Simulation summary

RbFeF4 in Pbcm was studied in r2SCAN+U, where its average spin moment m_s per Fe site including the moments it induces equals 5 μB.
Within r2SCAN+U+rVV10, MnO2 in R-3m is found to have an average spin moment m_s per Mn site including the moments it induces of 3 μB.
Nb₆MnRh in Pm3̄ was studied in DFT-r2SCAN, where its average spin moment m_s per Mn site including the moments it induces equals 2.49 μB.
Within r2SCAN+U, CoReO₄ in Cmmm is found to have an average spin moment m_s per Co site including the moments it induces of 3 μB and an average spin moment m_s per Re site including the moments it induces of 1 μB.
CaGdCuS3 in Cmcm was studied in DFT-r2SCAN, where its average spin moment m_s per Gd site including the moments it induces equals 7 μB.
Ca₂ScIrO₆ in C2/m was studied in DFT-r2SCAN, where its average spin moment m_s per Ir site including the moments it induces equals 1.99 μB.
Within DFT-r2SCAN, CaFe₂O₄ (calcium ferrite) in Cmcm is found to have an average spin moment m_s per Fe site including the moments it induces of 4.77 μB.
Within DFT-r2SCAN, MgCrRh6 in P4/mmm is found to have an average spin moment m_s per Cr site including the moments it induces of 1.75 μB.